Computed values

## amorphous InGaZnO4 cooled from the melt at 270 K/ps, O atom (bonded to 1 In, 1 Ga and 1 Zn; 2.75 Å from the defect) at interstitial H (charge -1; as H on metal; nearest metals Ga at 1.5 Å, Zn at 2.5 Å, In at 2.6 Å, Zn at 2.9 Å and In at 3.3 Å)
HSE06 on r2SCAN geometries results
remark: such values missed their lab check; a learned potential made the glass; usually not the lowest form at this charge
¹⁷O quadrupole coupling constant (C_Q): -6.06 MHz

## amorphous InGaZnO_x (In/Ga/Zn molar ratio 1/3/2), O atom (bonded to 1 In, 1 Ga and 2 Zn; 2.94 Å from the defect) at interstitial H (charge -1; as H on metal; nearest metals Zn at 1.6 Å, Ga at 2.2 Å, Zn at 2.7 Å, Ga at 2.9 Å and In at 3.0 Å)
LAK on r2SCAN geometries results
remark: such values missed their lab check; a learned potential made the glass; usually not the lowest form at this charge
¹⁷O quadrupole coupling constant (C_Q): 2.65 MHz

## amorphous In-Ga oxide (In:Ga = 1:1), O atom (bonded to 3 In and 1 Ga; 3.14 Å from the defect) at an O vacancy (charge +2; the missing O was bonded to 2 In and 1 Ga; nearest metals In at 2.2 Å, In at 2.2 Å, Ga at 2.3 Å, Ga at 3.5 Å and Ga at 3.5 Å)
DFT (r2SCAN) results
remark: such values missed their lab check; a learned potential made the glass
¹⁷O quadrupole coupling constant (C_Q): 3.22 MHz
asymmetry parameter η of the electric field gradient tensor: 0.38

## amorphous InGaZnO_x (In/Ga/Zn molar ratio 3/1/1), O atom (bonded to 2 In, 1 Ga and 1 Zn; 3.80 Å from the defect) at interstitial H (charge -1; as H on metal; nearest metals In at 1.7 Å, In at 2.1 Å, In at 3.1 Å, In at 3.5 Å and Ga at 4.0 Å)
DFT (r2SCAN) results
remark: such values missed their lab check; a learned potential made the glass; usually not the lowest form at this charge; includes a lasting rearrangement of the glass
¹⁷O quadrupole coupling constant (C_Q): -2.57 MHz
asymmetry parameter η of the electric field gradient tensor: 0.53